At the LAK on r2SCAN geometries level, an O atom (bonded to 2 In and 2 Ga; 3.77 Å from the defect) at an O vacancy holding one H (charge +1; as H on metal; the missing O was bonded to 1 In and 2 Ga; nearest metals Ga at 1.8 Å, Ga at 2.0 Å, In at 2.6 Å, In at 3.3 Å and In at 3.3 Å) in amorphous oxide of In and Ga in the atomic ratio 2:1 (remark: such values missed their lab check; a learned potential made the glass) shows a ¹⁷O quadrupolar coupling constant C_Q of -2.65 MHz. At the r2SCAN level, an O atom (bonded to 3 In and 1 Zn; 3.66 Å from the defect) at interstitial H (charge +1; as a hydroxyl; nearest metals In at 2.6 Å, In at 2.7 Å, In at 2.7 Å, Zn at 2.8 Å and In at 2.9 Å) in amorphous oxide of In and Zn in the atomic ratio 2:1 (remark: such values missed their lab check; a learned potential made the glass; includes a lasting rearrangement of the glass) shows a ¹⁷O quadrupolar coupling constant C_Q of 2.28 MHz and an EFG asymmetry parameter η of 0.10. According to LAK on r2SCAN geometries, an O atom (bonded to 1 In and 2 Ga; 2.73 Å from the defect) at interstitial H (charge -1; as H on metal; nearest metals Zn at 1.6 Å, Ga at 1.8 Å, Ga at 2.6 Å, Ga at 3.2 Å and In at 3.2 Å) in amorphous In-Ga-Zn-O (In:Ga:Zn = 1:2:1) (remark: such values missed their lab check; a learned potential made the glass; usually not the lowest form at this charge; includes a lasting rearrangement of the glass) has a ¹⁷O quadrupolar coupling constant C_Q of 4.33 MHz. At the HSE06 on r2SCAN geometries level, an O atom (bonded to 2 Ga and 1 Zn; 1.70 Å from the defect) at interstitial H (charge -1; as a hydroxyl; nearest metals Ga at 2.3 Å, Zn at 2.5 Å, Ga at 2.7 Å, Zn at 2.8 Å and Ga at 2.9 Å) in amorphous Ga-Zn oxide (Ga:Zn = 2:1) (remark: such values missed their lab check; a learned potential made the glass; metals trap two of the electrons) shows a ¹⁷O quadrupolar coupling constant C_Q of 4.46 MHz. According to r2SCAN, an O atom (bonded to 3 Ga; 2.81 Å from the defect) at interstitial H (charge -1; as H on metal; nearest metals Ga at 1.5 Å, In at 2.3 Å, Ga at 2.3 Å, Ga at 3.5 Å and Ga at 3.5 Å) in amorphous oxide of In and Ga in the atomic ratio 1:5 (remark: such values missed their lab check; a learned potential made the glass; usually not the lowest form at this charge; includes a lasting rearrangement of the glass) has a ¹⁷O quadrupolar coupling constant C_Q of 5.83 MHz and an EFG asymmetry parameter η of 0.39. According to HSE06 on r2SCAN geometries, an O atom (bonded to 1 In and 3 Zn; 2.55 Å from the defect) at interstitial H (charge -1; as H on metal; nearest metals In at 1.9 Å, Zn at 2.0 Å, In at 2.2 Å, In at 3.0 Å and In at 3.4 Å) in amorphous oxide of In and Zn in the atomic ratio 1:1 (remark: such values missed their lab check; a learned potential made the glass; usually not the lowest form at this charge; includes a lasting rearrangement of the glass) has a ¹⁷O quadrupolar coupling constant C_Q of 1.29 MHz. According to LAK on r2SCAN geometries, an O atom (bonded to 2 In and 1 Ga; 3.97 Å from the defect) at an O vacancy (charge +2; the missing O was bonded to 2 In and 1 Ga; nearest metals In at 2.0 Å, Ga at 2.1 Å, In at 2.7 Å, Zn at 3.1 Å and Ga at 3.1 Å) in amorphous In-Ga-Zn oxide (In:Ga:Zn = 4:1:1) (remark: such values missed their lab check; a learned potential made the glass) has a ¹⁷O quadrupolar coupling constant C_Q of 4.32 MHz. According to LAK on r2SCAN geometries, an O atom (bonded to 4 In; 3.51 Å from the defect) at interstitial H (charge -1; as a hydroxyl; nearest metals In at 2.3 Å, In at 2.6 Å, In at 2.7 Å, In at 2.9 Å and In at 3.0 Å) in amorphous In2O3 (remark: such values missed their lab check; a learned potential made the glass; metals trap two of the electrons, and in HSE06 such forms are almost never as stable as charge +1; includes a lasting rearrangement of the glass; the sign means little, as η is near 1) has a ¹⁷O quadrupolar coupling constant C_Q of -1.19 MHz. According to LAK on r2SCAN geometries, an O atom (bonded to 1 In, 1 Ga and 2 Zn; 2.98 Å from the defect) at an O vacancy holding two H (charge 0; as two H on metals; the missing O was bonded to 1 In, 2 Ga and 1 Zn; nearest metals Ga at 2.0 Å, Ga at 2.2 Å, In at 2.3 Å, Zn at 2.8 Å and Ga at 3.4 Å) in amorphous In-Ga-Zn-O (In:Ga:Zn = 2:3:1) (remark: such values missed their lab check; a learned potential made the glass) has a ¹⁷O quadrupolar coupling constant C_Q of -1.05 MHz. According to r2SCAN, an O atom (bonded to 3 Ga; 3.47 Å from the defect) at an O vacancy holding one H (charge +1; as H on metal; the missing O was bonded to 3 Ga; nearest metals Ga at 1.7 Å, Ga at 2.7 Å, Ga at 2.8 Å, Ga at 3.1 Å and Ga at 3.4 Å) in amorphous oxide of Ga and Zn in the atomic ratio 5:1 (remark: such values missed their lab check; a learned potential made the glass) has a ¹⁷O quadrupolar coupling constant C_Q of 4.75 MHz and an EFG asymmetry parameter η of 0.53. According to HSE06 on r2SCAN geometries, an O atom (bonded to 1 Ga and 2 Zn; to 1 In, 1 Ga and 1 Zn without the defect; 3.83 Å from the defect) at an O vacancy with one H 2.3 Å away (charge -1; as H on metal; the missing O was bonded to 1 In and 2 Ga; the metals nearest to the vacant site are Ga at 1.5 Å, Zn at 1.6 Å, Zn at 2.3 Å, Ga at 2.5 Å and Ga at 3.0 Å) in amorphous InGaZnO4 (a-InGaZnO4) (remark: such values missed their lab check; a learned potential made the glass; metals trap two of the electrons, and in HSE06 such forms are almost never as stable as charge +1) has a ¹⁷O quadrupolar coupling constant C_Q of 4.71 MHz. According to HSE06 on r2SCAN geometries, an O atom (bonded to 3 Ga; 2.39 Å from the defect) at an O vacancy with one H 2.5 Å away (charge -1; as H on metal; the missing O was bonded to 3 Ga; the metals nearest to the vacant site are Ga at 1.1 Å, Ga at 1.6 Å, Ga at 2.5 Å, Ga at 3.1 Å and Ga at 3.4 Å) in amorphous Ga2O3 (a-Ga2O3) (remark: such values missed their lab check; a learned potential made the glass; metals trap two of the electrons) has a ¹⁷O quadrupolar coupling constant C_Q of 6.80 MHz. At the HSE06 on r2SCAN geometries level, an O atom (bonded to 4 Zn; 3.85 Å from the defect) at interstitial H (charge -1; as a hydroxyl; nearest metals Zn at 2.5 Å, Ga at 2.5 Å, Zn at 2.6 Å, Zn at 2.7 Å and Zn at 3.0 Å) in amorphous Ga-Zn oxide (Ga:Zn = 1:2) (remark: such values missed their lab check; a learned potential made the glass; metals trap two of the electrons, and in HSE06 such forms are almost never as stable as charge +1; includes a lasting rearrangement of the glass) shows a ¹⁷O quadrupolar coupling constant C_Q of -1.74 MHz. According to HSE06 on r2SCAN geometries, an O atom (bonded to 3 In and 1 Ga; 2.80 Å from the defect) at an O vacancy with one H 3.3 Å away (charge -1; as H on metal; the missing O was bonded to 2 Ga and 1 Zn; the metals nearest to the vacant site are Ga at 1.6 Å, In at 2.0 Å, Ga at 2.2 Å, Zn at 3.3 Å and In at 3.7 Å) in amorphous In-Ga-Zn-O (In:Ga:Zn = 10:1:1) (remark: such values missed their lab check; a learned potential made the glass; it may ionize in a larger cell; metals trap two of the electrons, and in HSE06 such forms are almost never as stable as charge +1; includes a lasting rearrangement of the glass) has a ¹⁷O quadrupolar coupling constant C_Q of -2.96 MHz. According to LAK on r2SCAN geometries, an O atom (bonded to 1 In, 1 Ga and 2 Zn at 1.85 to 2.32 Å) in amorphous In-Ga-Zn-O (In:Ga:Zn = 2:1:3) (defect-free, quenched sample 6) (remark: such values missed their lab check; a learned potential made the glass) has a ¹⁷O quadrupolar coupling constant C_Q of 2.57 MHz. According to LAK on r2SCAN geometries, an O atom (bonded to 1 Ga and 2 Zn; 3.68 Å from the defect) at an O vacancy with one H 3.1 Å away (charge -1; as H on metal; the missing O was bonded to 2 Ga and 1 Zn; the metals nearest to the vacant site are In at 1.8 Å, Zn at 2.1 Å, Ga at 2.7 Å, In at 3.0 Å and Ga at 3.1 Å) in amorphous In-Ga-Zn oxide (In:Ga:Zn = 1:1:2) (remark: such values missed their lab check; a learned potential made the glass; it may ionize in a larger cell; metals trap two of the electrons, and in HSE06 such forms are almost never as stable as charge +1) has a ¹⁷O quadrupolar coupling constant C_Q of 5.51 MHz. At the LAK on r2SCAN geometries level, an O atom (bonded to 1 Ga and 3 Zn at 1.84 to 2.32 Å) in amorphous Ga-Zn oxide (Ga:Zn = 1:5) (defect-free, quenched sample 3) (remark: such values missed their lab check; a learned potential made the glass) shows a ¹⁷O quadrupolar coupling constant C_Q of 3.95 MHz. According to LAK on r2SCAN geometries, an O atom (bonded to 4 Zn; 3.20 Å from the defect) at an O vacancy with one H 4.0 Å away (charge -1; as H on metal; the missing O was bonded to 2 Ga and 2 Zn; the metals nearest to the vacant site are Ga at 1.3 Å, Zn at 1.8 Å, Zn at 2.1 Å, Zn at 3.2 Å and Zn at 3.4 Å) in amorphous oxide of Ga and Zn in the atomic ratio 1:1 (remark: such values missed their lab check; a learned potential made the glass; metals trap two of the electrons) has a ¹⁷O quadrupolar coupling constant C_Q of 0.91 MHz. At the r2SCAN level, an O atom (bonded to 2 Ga and 2 Zn; 3.02 Å from the defect) at interstitial H (charge +1; as a hydroxyl; nearest metals Ga at 2.4 Å, Zn at 2.4 Å, Ga at 2.9 Å, Zn at 3.0 Å and In at 3.3 Å) in amorphous In-Ga-Zn-O (In:Ga:Zn = 2:1:2) (remark: such values missed their lab check; a learned potential made the glass) shows a ¹⁷O quadrupolar coupling constant C_Q of -3.68 MHz and an EFG asymmetry parameter η of 0.52. According to HSE06 on r2SCAN geometries, an O atom (bonded to 1 In, 1 Ga and 1 Zn; 2.65 Å from the defect) at an O vacancy holding two H (charge 0; as two H on metals; the missing O was bonded to 1 In, 1 Ga and 1 Zn; nearest metals Zn at 2.1 Å, Ga at 2.2 Å, In at 2.6 Å, Ga at 2.8 Å and Zn at 3.1 Å) in amorphous In-Ga-Zn-O (In:Ga:Zn = 1:4:1) (remark: such values missed their lab check; a learned potential made the glass) has a ¹⁷O quadrupolar coupling constant C_Q of 4.72 MHz. At the HSE06 on r2SCAN geometries level, an O atom (bonded to 1 In, 1 Ga and 2 Zn; 2.84 Å from the defect) at an O vacancy (charge 0; the missing O was bonded to 1 In, 1 Ga and 2 Zn; nearest metals Zn at 1.6 Å, Zn at 1.7 Å, In at 2.2 Å, Ga at 2.4 Å and Zn at 2.8 Å) in amorphous In-Ga-Zn-O (In:Ga:Zn = 1:3:6) (remark: such values missed their lab check; a learned potential made the glass; the sign means little, as η is near 1) shows a ¹⁷O quadrupolar coupling constant C_Q of 5.16 MHz. At the HSE06 on r2SCAN geometries level, an O atom (bonded to 3 In and 1 Zn; 2.83 Å from the defect) at interstitial H (charge -1; as a hydroxyl; nearest metals Ga at 2.3 Å, In at 2.5 Å, Ga at 2.5 Å, In at 2.6 Å and In at 2.9 Å) in amorphous In-Ga-Zn-O (In:Ga:Zn = 3:2:1) (remark: such values missed their lab check; a learned potential made the glass; metals trap two of the electrons, and in HSE06 such forms are almost never as stable as charge +1; includes a lasting rearrangement of the glass; the sign means little, as η is near 1) shows a ¹⁷O quadrupolar coupling constant C_Q of -1.47 MHz. At the HSE06 on r2SCAN geometries level, an O atom (bonded to 1 In and 3 Zn; 3.44 Å from the defect) at an O vacancy holding two H (charge +2; as one H on metal and a hydroxyl; the missing O was bonded to 2 In and 2 Zn; nearest metals Zn at 1.9 Å, In at 2.4 Å, Zn at 2.7 Å, In at 2.7 Å and Zn at 3.1 Å) in amorphous oxide of In and Zn in the atomic ratio 1:2 (remark: such values missed their lab check; a learned potential made the glass) shows a ¹⁷O quadrupolar coupling constant C_Q of -1.05 MHz. According to r2SCAN with semicore states, an O atom (bonded to 2 Ga and 1 Zn at 1.83 to 1.97 Å) in amorphous In-Ga-Zn-O (In:Ga:Zn = 1:3:2) (defect-free, quenched sample 6) (remark: such values missed their lab check; a learned potential made the glass) has a ¹⁷O quadrupolar coupling constant C_Q of 4.68 MHz. At the HSE06 on r2SCAN geometries level, an O atom (bonded to 1 In and 2 Ga; 3.32 Å from the defect) at interstitial H (charge -1; as a hydroxyl; nearest metals In at 2.4 Å, Ga at 2.4 Å, Ga at 2.5 Å, Ga at 2.8 Å and Ga at 3.1 Å) in amorphous oxide of In and Ga in the atomic ratio 1:1 (remark: such values missed their lab check; a learned potential made the glass; it may ionize in a larger cell; metals trap two of the electrons, and in HSE06 such forms are almost never as stable as charge +1) shows a ¹⁷O quadrupolar coupling constant C_Q of 5.85 MHz. At the LAK on r2SCAN geometries level, an O atom (bonded to 2 In and 1 Ga; 2.94 Å from the defect) at an O vacancy holding one H (charge +1; as H on metal; the missing O was bonded to 3 In and 1 Zn; nearest metals In at 2.1 Å, In at 2.2 Å, Zn at 2.6 Å, In at 2.7 Å and Zn at 2.9 Å) in amorphous In-Ga-Zn-O (In:Ga:Zn = 3:1:1) (remark: such values missed their lab check; a learned potential made the glass; the sign means little, as η is near 1) shows a ¹⁷O quadrupolar coupling constant C_Q of -3.44 MHz. At the HSE06 on r2SCAN geometries level, an O atom (bonded to 2 In and 2 Zn; 3.31 Å from the defect) at an O vacancy (charge +2; the missing O was bonded to 2 In and 2 Zn; nearest metals Zn at 2.2 Å, Zn at 2.2 Å, Ga at 2.7 Å, In at 2.8 Å and In at 2.9 Å) in amorphous In-Ga-Zn-O (In:Ga:Zn = 1:1:4) (remark: such values missed their lab check; a learned potential made the glass) shows a ¹⁷O quadrupolar coupling constant C_Q of 2.26 MHz. At the LAK on r2SCAN geometries level, an O atom (bonded to 4 In at 2.09 to 2.41 Å) in amorphous oxide of In and Ga in the atomic ratio 3:1 (defect-free, quenched sample 8) (remark: such values missed their lab check; a learned potential made the glass; the sign means little, as η is near 1) shows a ¹⁷O quadrupolar coupling constant C_Q of 2.86 MHz. According to LAK on r2SCAN geometries, an O atom (bonded to 4 Zn at 1.95 to 2.00 Å) in amorphous In-Zn oxide (In:Zn = 1:5) (defect-free, quenched sample 5) (remark: such values missed their lab check; a learned potential made the glass) has a ¹⁷O quadrupolar coupling constant C_Q of 1.12 MHz.